With r²SCAN, we obtain for Mg2AgPt [Fm-3m] (at 8 GPa) (remark: without LO-TO splitting) a highest-frequency Γ mode without LO–TO splitting of 317 cm^-1. With GGA-PBEsol, we obtain for Y2Sc3N5 [C2/m] (ε_[100] = -3%, uniaxial) an energy relative to the unstrained structure of 12.21 meV per atom and a uniaxial stress (tension positive) of -10.13 GPa. With MS2, we obtain for TaVO5 [P2/m] a formation enthalpy of -2.55 eV per atom. With HSEsol, we obtain for SnS2 [Fd-3m] a theoretical bandgap energy of 1.83 eV. Experimentally, SnS2 (hexagonal, P-3m1) has a band gap of 2.3 eV. Calculations on SbTe3 [R3m] (under 4 GPa) with GGA-PBEsol yield a lattice constant a of 3.925 Å, a c of 24.96 Å, a density of 7.549 g cm⁻³, an average nearest-neighbor distance of 3.034 Å, a minimum distance from Sb to its nearest neighbors of 2.987 Å and a longest Sb bond length in the first coordination shell of 3.035 Å. Calculations on CrFe2CoNi8 [P4/mmm] with GGA-PBE yield a volume per atom of 11.1 Å³ per atom. Calculations on Na3Li2CoF8 [R-3m] with r²SCAN yield a net magnetization of 0.29 μ_B/atom. With GGA-PBEsol, we obtain for In4PAsSb2 [R3m] a second-order elastic constant C44 of 20.44 GPa, a Poisson's ratio (Voigt–Reuss–Hill average) of 0.304, an empirical Vickers hardness estimate of 3.367 GPa, a longitudinal sound speed in the polycrystalline material of 3.801 km s⁻¹, an aggregate shear-wave velocity V_S of 2.017 km s⁻¹ and a θ_D from the mean sound velocity of 214.5 K. With GGA-PBE, we obtain for α-magnesium a DOS within ~0.2 eV of E_F of 0.434 states/eV per atom, a Drude ħω_p (rms average over x, y and z) of 7.785 eV, an intraband plasma energy for polarisation parallel to the basal plane of 7.605 eV, a c-axis Drude plasma frequency of 8.132 eV, a (ρλ)_avg over directions of 9.343 10⁻¹⁶ Ω m² and a basal-plane ρλ of 9.627 10⁻¹⁶ Ω m². With GGA-PBE, we obtain for a sheet of SnSSe (in-plane uniaxial ε = +2.25%, ⊥ shortest lattice translation) an electron effective mass m* of 0.36 m0. Calculations on Ga2AlSb3 [Cm] with GGA-PBEsol yield a volume per atom of 28.8 Å³ per atom. Calculations on MgSnSSe [P-6m2] (at 3 GPa) with rev-vdW-DF2 yield a volume per atom of 27.8 Å³ per atom. With PBE+D3(BJ), we obtain for ordered SnS0.5Se1.5 [P-6m2] (remark: without LO-TO splitting) a highest-frequency Γ mode without LO–TO splitting of 263 cm^-1. With GW (G₀W₀@LDA), we obtain for Rb2BrCl [P4/mmm] (on the lattice of Cs2BrCl) a theoretical lowest direct band-gap energy E_dir of 6.457 eV. With MACE-MPA-0 (machine-learned potential), we obtain for AlNO4 [P3_221] a G_Hill of 43.75 GPa, a Hill-averaged Young's modulus of 111.7 GPa, a ΔE relative to P3121 of 0.00 meV per atom, a Poisson's ratio (Voigt–Reuss–Hill average) of 0.277, a longitudinal sound speed in the polycrystalline material of 7.081 km s⁻¹ and an aggregate shear-wave velocity V_S of 3.933 km s⁻¹. Calculations on LiGaAsCl [I2_12_12_1] with GGA-PBE yield a formation enthalpy of -0.75 eV per atom.